DFT results

When PbMnBr6 (P-31m, #162) is calculated with r2SCAN+U+rVV10, the magnetic polarization J is 0.13 T. We ran r²SCAN on Zr3AuC2 (P6_3/mmc, #194) and found that its magnetic polarization J is 0.074 T and its P(EF) is -24 %.